{"formula": "Heusler Cu₂MnIn", "case": "(111) facet, terminated by half a layer of Mn over Cu", "xc": "r2SCAN", "work function φ [eV]": 3.85}
{"formula": "HfB12", "sg": "Fm-3m", "case": "(100) surface, ending in 4 B over 4 B", "xc": "r2SCAN", "work function φ [eV]": 4.78}
{"formula": "YMgZn", "sg": "P-62m", "case": "(11-20) facet, terminated by half a layer of Mg over 2 Mg", "xc": "r2SCAN", "work function φ [eV]": 3.41}
{"formula": "PtAg₃", "sg": "Pm-3m", "case": "(110) facet, terminated by PtAg over 2 Ag", "xc": "r2SCAN", "work function φ [eV]": 4.58}
{"formula": "Ti2Co3Si", "sg": "P63/mmc", "case": "(0001) surface, ending in Ti over Si", "xc": "r2SCAN", "work function φ [eV]": 3.98}
{"formula": "NiGe", "sg": "P63/mmc", "case": "(0001) surface, ending in Ge over Ni", "xc": "r2SCAN", "work function φ [eV]": 3.92}
{"formula": "Ir2Si", "sg": "Pnma", "case": "(101) surface, ending in Si over Ir", "xc": "r2SCAN", "work function φ [eV]": 5.14}
{"formula": "Hf₄CN₃", "sg": "Pm-3m", "case": "(110) facet, terminated by half a layer of Hf₂N₂ over Hf₂CN", "xc": "r2SCAN", "work function φ [eV]": 2.44}
{"formula": "Dy₂Ni₂Al", "sg": "Immm", "case": "(101) facet, terminated by half a layer of Ni over Dy", "xc": "r2SCAN", "work function φ [eV]": 3.64}
{"formula": "NiPtIrO6", "sg": "P-31c", "case": "(10-12) surface, ending in 2 O over 2 O and PtIr", "xc": "r2SCAN", "work function φ [eV]": 6.15}
{"formula": "Heusler Ni₂TiIn", "case": "(111) facet, terminated by Ti over Ni", "xc": "r2SCAN", "work function φ [eV]": 3.13}
{"formula": "LaNiSb", "sg": "P6₃/mmc", "case": "(10-12) facet, terminated by NiSb over 2 La", "xc": "r2SCAN", "work function φ [eV]": 3.09}
{"formula": "SrAg₂Al₅", "sg": "Immm", "case": "(011) facet, terminated by Sr over Al", "xc": "r2SCAN", "work function φ [eV]": 2.27}
{"formula": "FeSiB", "sg": "C2/m", "case": "(11-1) facet, terminated by Si over B", "xc": "r2SCAN", "work function φ [eV]": 4.94}
{"formula": "Y5Ge3O", "sg": "P63/mcm", "case": "(0001) surface, ending in half a plane of Y2O over Y3Ge3", "xc": "r2SCAN", "work function φ [eV]": 2.62}
{"formula": "CsHg", "sg": "P-1", "case": "(100) facet, terminated by Cs over Cs and Hg", "xc": "r2SCAN", "work function φ [eV]": 1.86}